With DFT-LDA, we obtain for a (10-10)-oriented NiAs-type SnCu surface (film thickness 7.3 Å) (remark: doubtful) a density of states within about 0.2 eV of the Fermi level of 0.486 states/eV per atom.

Calculations on a (001)-oriented monoclinic Hf<sub>3</sub>S<sub>4</sub> surface (space group C2/m) (film thickness 5.6 Å) with DFT (PBEsol) yield a density of states within about 0.2 eV of the Fermi level of 0.361 states/eV per atom.

With revPBE, we obtain for a (10-10)-oriented hexagonal NaHg<sub>2</sub> surface (space group P6/mmm) (film thickness 13.5 Å) a density of states within about 0.2 eV of the Fermi level of 0.350 states/eV per atom.

With r2SCAN meta-GGA, we obtain for a (100)-oriented orthorhombic MgNi<sub>2</sub>P surface (space group Pnma) (film thickness 6.4 Å) a density of states within about 0.2 eV of the Fermi level of 0.346 states/eV per atom.

Calculations on the (001) surface of TaSi2 (space group I4/mmm) (12.2 Å film) with revPBE yield a density of states within about 0.2 eV of the Fermi level of 0.320 states/eV per atom.

With DFT (PBEsol), we obtain for the (100) surface of TaWN2 (space group Imm2) (7.3 Å film) a density of states within about 0.2 eV of the Fermi level of 0.431 states/eV per atom.

With PBE+SOC, we obtain for a film, in (001) orientation, of TiSi<sub>2</sub> (thickness ≈ 8 Å, Nb substituted for the outermost Ti) a density of states within about 0.2 eV of the Fermi level of 0.766 states/eV per atom.

Calculations on a (110) film of NiFe (about 9 Å thick ({100} on the underlying cubic axes)) with PW91 yield a density of states within about 0.2 eV of the Fermi level of 0.855 states/eV per atom and a largest spin moment on one atom of 2.945 μB.